Computed values

PBEsol run on 3R-calcium disilicide, (10-11) slab, 19.4 Å film finished: work function φ = 3.9 eV
revPBE run on Rh3Si2 (P-3m1), (0001) slab, 5.0 Å film finished: work function φ = 4.2 eV
PBE run on Co6Ir (C2/m), (100) slab, 8.2 Å film finished: work function φ = 4.3 eV
PW91 run on dhcp aluminum, (0001) slab, 16.4 Å film finished: work function φ = 4.1 eV [measured: Al (fcc, Fm-3m): work function = 4.08 eV]
PBEsol run on CrMo2 (I4/mmm), (110) slab, 4.3 Å film (remark: doubtful) finished: work function φ = 4.3 eV
LDA run on BaGaPtZn (R3m), (11-20) slab, 6.6 Å film finished: work function φ = 2.4 eV
LDA run on InN5Sc2Y2 (C2/m), (100) slab, 14.1 Å film finished: work function φ = 3.3 eV
PBEsol run on palladium (Pd), (001) slab, 11.7 Å film finished: work function φ = 5.3 eV [measured: Pd (Fm-3m): work function = 5 eV (photoelectric)]
r²SCAN+D3(BJ)-ATM+SOC run on HfTiSi2 (Pmc21), (010) surface, 5.1 Å film finished: work function φ = 4.2 eV
PBEsol run on LaCu2In, (110) film, about 7 Å thick finished: work function φ = 3.2 eV
RPBE run on L10 PdNi (P4/mmm), (110) surface, 5.6 Å film finished: work function φ = 4.7 eV
PBEsol run on Ge2PdPt (Pmn21), (100) slab, 3.6 Å film finished: work function φ = 4.9 eV
revPBE run on GeNiPtSi (P4mm), (110) slab, 4.8 Å film finished: work function φ = 4.6 eV
PBEsol run on CoOS (P3m1), two-dimensional crystal, 1 layer (remark: doubtful) finished: work function φ = 5.3 eV
PBEsol run on NiPtSi2Ti2 (Pmn21), (100) slab, 3.7 Å film finished: work function φ = 4.5 eV
PW91 run on L11 CuNi, (10-10) slab, 4.3 Å film finished: work function φ = 4.7 eV
PBEsol run on Mg2NiSn2Zn (R3m), (11-20) slab, 6.5 Å film finished: work function φ = 4.2 eV
PBEsol run on HfN2W (P-6m2), (11-20) slab, 7.3 Å film finished: work function φ = 4.3 eV
r2SCAN run on rhodium metal (Rh), film, in (311) orientation,, about 11 Å thick finished: work function φ = 4.9 eV
RPBE run on Al2Co (P2/m), (001) slab, 12.7 Å film finished: work function φ = 4.1 eV
PBE+D3(BJ) run on NbSeTe (P-3m1), two-dimensional crystal, 3 layers (remark: doubtful) finished: work function φ = 5.3 eV
PBE run on Ge2HfSi2Ti (F222), (110) slab, 6.5 Å film finished: work function φ = 4.6 eV
AM05 run on GeNiPdSi (Pmn21), (100) slab, 6.8 Å film finished: work function φ = 4.4 eV
LDA run on Hf3TaS3Se5, Cl substituting for S (site 3 of 3) in a sheet, 11.1% Cl (remark: doubtful: the cells may differ in a second way, such as a distortion that only some of them made, so their differences needn't come from the stated change) finished: work function φ = 5.3 eV
r2SCAN run on LiPd2Sn (Fm-3m), (110) slab, 4.5 Å film finished: work function φ = 4.2 eV
PBE run on ordered Hf0.5Zr0.5Si (Pmc21), (010) slab, 5.3 Å film finished: work function φ = 4.0 eV
PBEsol run on Mo2W5 (C2/m), (110) slab, 4.3 Å film finished: work function φ = 4.6 eV
PW91 run on Si4TaTi (Amm2), (010) slab, 7.1 Å film finished: work function φ = 4.7 eV
PBEsol run on TiW2 (P-3m1), (11-20) surface, 4.4 Å film finished: work function φ = 4.6 eV
PBEsol run on WMo3 (R-3m), (0001) surface, 3.6 Å film finished: work function φ = 4.2 eV
PBE run on nickel (Ni), (001) slab, 6.9 Å film finished: work function φ = 4.9 eV [measured: work function = 5.22 eV ((001) face)]
r²SCAN+SOC run on B5CLa (P4mm), (110) slab, 8.8 Å film finished: work function φ = 4.7 eV